DFT results

Task: estimate the r²SCAN on r²SCAN+rVV10 geometries result for a C atom (bonded to H, 2 C and Ru, and to 3 Ru of the surface) of intact adsorbed Ru(EtCp)2 on pristine Ru(0001) (coverage 0.99 per nm²) (remark: at best metastable, as a reacted form is lower).
Answer: Bader effective charge of carbon in the ground state -0.29 e, q<sub>Bader</sub>(C) with the core hole (hole charge included) -1.17 e and ΔN<sub>Bader</sub> of the adsorbate (core-hole state minus ground state, overestimates charge transfer) 0.73

Q: What does transition-state theory on optB88-vdW//r²SCAN+rVV10 give for the reaction O-[C4H12NSi]* + TiCl4 → O-TiCl3* + [C4H12NSi]Cl at a full inhibitor layer of bis(dimethylamino)dimethylsilane (bound by SiMe2(NMe2)2 + H* → SiC4H12N* + C2H7N; 2.1 per nm²), less one molecule per cell, on a-SiO<sub>2</sub> slab with 4.1 surface OH per nm² (1.45 nm² cell, gas at 10 Pa) (remark: not checked against measurements; one patch of a glass that a learned potential made; the reference layer relaxed to a lower form; the slab has a lower form; with estimated vibrations)?
A: The log10 of the site-normalized net reaction rate in s⁻¹ at 150 °C, with competing channels neglected is -13.1, the log10 of the site-normalized net reaction rate in s⁻¹ at 250 °C, with competing channels neglected is -10.6 and the log10 of the site-normalized net reaction rate in s⁻¹ at 350 °C, with competing channels neglected is -8.9.

Q: What does RPBE//rev-vdW-DF2 give for the dissociation of adsorbed CoH(PF<sub>3</sub>)<sub>4</sub> into adsorbed Co(PF<sub>3</sub>)<sub>4</sub> and H on the Co/Si-terminated CoSi(100) surface (remark: no saddle was found on the path; the reactant is unbound in this method, so this means little)?
A: The E<sub>max</sub>(proposed path) − E(adsorbed reactant) is 0.27 eV.

Task: estimate the PBE0-D3(BJ)//ωB97X-D3(BJ) result for the gas-phase dissociation TiCl2(OH)2 → TiCl(OH)2 + Cl (remark: not checked against measurements).
Answer: bond cleavage energy at 0 K 4.01 eV

Q: What does r²SCAN+rVV10//rev-vdW-DF2 give for the (101) surface of RhSi (rhodium silicide) (Pnma) (outer planes as cut: Si/Si/Rh2/Rh2 at depths of 0.0/0.5/0.7/2.4 Å, axes: 5.6 × 3.1 × 6.4 Å) (remark: not checked against measurements)?
A: The vacuum work function is 5.10 eV.

Q: What does a mean-field microkinetic model on optB88-vdW//rev-vdW-DF2 (worse than guessing on published processes) give for thermal ALD of Mo on Mo(110) from MoCl4, then Si2H6 (doses: 10 Pa for 2 s then 100 Pa for 10 s, with 5 s purges) (remark: this model missed its lab check; some by-products' volatility is assumed; near this end, the outcome rests on a by-product's vapour pressure, which is very unsure)?
A: The T<sub>max</sub> of the ALD window (temperature scan from 50 to 400 °C) is 400 °C.

Q: What does CCSD(T)//PBE0-D3(BJ) give for the gas-phase reaction CH3CHCHC(CH3)O → CH3CHCHCO + CH3?
A: The heat of reaction, ΔH, at 298 K is 358.4 kJ mol⁻¹.

Q: What does rev-vdW-DF2 with spin-orbit coupling give for a stack of α-In2Se3-type In2S3 (fourfold side down), α-In2Se3-type In2S3 (fourfold side up) and α-In2Se3-type In2S3 (fourfold side down) (bottom to top) in AbBcA BcAaB AbBcA stacking (sites lettered from the bottom, anions in capitals) (remark: not checked against measurements)?
A: The difference in mean electrostatic potential at the atomic sites (layer 2 minus layer 1, counted from the bottom) is 6.0 mV and the difference in mean electrostatic potential at the atomic sites (layer 3 minus layer 2, counted from the bottom) is -17.2 mV.

Task: estimate the DFT-r2SCAN result for wurtzite AlN with Be on 8.33% of the cation sites and Zr on 8.33% of the cation sites (stress-free, one quasi-random Al40Be4Zr4N48 cell) (remark: not checked against measurements).
Answer: a-axis lattice parameter 3.139 Å and c lattice parameter 4.959 Å

Task: estimate the CCSD(T)//ωB97X-D3(BJ) result for the gas-phase dissociative electron attachment e⁻ + SiH2(OEt)2 → SiH(OEt)2 + H⁻ (remark: not checked against measurements).
Answer: thermochemical reaction threshold ΔE(0 K) 3.35 eV

Q: What does DFT-r2SCAN give for an O atom (bonded to 1 In and 2 Ga; 3.58 Å from the defect) at an O vacancy holding two H (charge +2; as one H on metal and a hydroxyl; the missing O was bonded to 1 Ga and 3 Zn; nearest metals Zn at 1.8 Å, Zn at 1.9 Å, Zn at 2.1 Å, Ga at 2.4 Å and In at 3.4 Å) in amorphous In-Ga-Zn oxide (In:Ga:Zn = 1:2:1) (remark: not checked against measurements; a learned potential made the glass; without the cell's charged background, about 0.2 eV higher per unit of positive charge; with the core hole its sign may differ)?
A: The initial-state O 1s core-level shift (CLS) from the mean O binding energy in the defect-free film is 0.23 eV and the O 1s binding energy shift without final-state effects, relative to the same atom in the absence of the defect is 0.52 eV.

Q: What does r²SCAN+rVV10 give for the reaction Ga(CH3)2* + F* + CH4(g) → Ga(CH3)3* + HF(g) at a top Ga atom (originally bonded to 6 F) on sixfold-coordinated site on GaF<sub>3</sub>(01-12) (2.01 nm² cell) (remark: not checked against measurements; a state may be metastable)?
A: The reaction energy for uptake of the ligand is 1.76 eV.